Q: What does r2SCAN give for K2PbGeBr6 in R3 (remark: without LO-TO splitting)?
A: The top optical phonon is 168 cm-1.